First-principles data

PET-OMat-S+D3(BJ) (machine-learned potential) predicts that a sheet of Ga2SeS has a ΔEf of -0.58 eV per atom. r2SCAN meta-GGA gives InAl3P4 [Amm2] a volume per atom of 21.7 Å3/atom. PET-OMAD-S (machine-learned potential) predicts that tetragonal Hf2Ti2CN [I-4m2] (SL with (m, n) = (1, 1)) has a bulk elastic modulus of 156 GPa. LDA (VWN) predicts that a two-dimensional (2D) nanosheet of GaSe (gallium selenide) (parallel-stacked bilayer, Se on top of Se) has a calculated direct band gap of 1.544 eV. DFT-LDA gives trigonal LiGaS2 (lithium thiogallate) [P-3m1] a calculated VBM–CBM gap of 1.32 eV. Measurements on LiGaS2 (Pna21) find a band gap of 4.15 eV. DFT-LDA gives cubic NaLiZn3Te4 [F-43m] (SL with (m, n) = (2, 2)) a crystallographic density Dx of 5.128 g/cm³, a nearest-neighbor distance averaged over all atoms of 2.635 Å, an a of 12.40 Å, an average distance between Na and its 4 nearest neighbours of 2.773 Å and an average distance between Li and its 4 nearest neighbours of 2.597 Å. DFT-LDA gives hexagonal HfSSe [P63mc] a volume per atom of 21.8 Å3/atom. r2SCAN meta-GGA predicts that a two-dimensional (2D) nanosheet of MnS2 (manganese disulfide) (bilayer, one layer rotated by 180°, S directly above S) has a maximum spin magnetic moment on a single atom of 2.924 μ_B. DFT (PBEsol) gives PdCo2Pt [C2/m] a crystallographic density Dx of 13.50 g/cm³, a nearest-neighbor distance averaged over all atoms of 2.604 Å, an a of 8.603 Å, a cell length b of 2.651 Å, a c-axis length of 4.596 Å and a conventional unit cell angle β of 100.2 degrees. PBE+D3(BJ) gives trigonal ordered HfSTe0.5Se0.5 [P3m1] a ΔEf of -1.38 eV per atom. GW (G0W0 from PBE) gives triclinic ZrSnS3Te [P1] (SL with (m, n) = (1, 1)) a calculated VBM–CBM gap of 1.78 eV. DFT (PBEsol) gives monoclinic BiSb (bismuth antimonide) [P21/m] (SL with (m, n) = (2, 2)) a calculated VBM–CBM gap of 0.00 eV.